Simulation summary

Formula; Symmetry; Theory; Result
Ta4AlGeC2; P-6m2, No. 187; WC; DOS near EF (about ±0.2 eV) 0.346 states/eV per atom
TaW2MoSe8; P-6m2, No. 187; LDA; DOS near EF (about ±0.4 eV) 0.195 states/eV per atom